DFT-LDA run on tetragonal Ba2CaPbZr4O12 (I4/mmm) finished: CBM effective mass = 0.51 m_0
DFT-LDA run on monoclinic HfSn2S5Se (Cm) (remark: doubtful: the gap is so narrow that the bands may be inverted) finished: CBM effective mass = 0.59 m_0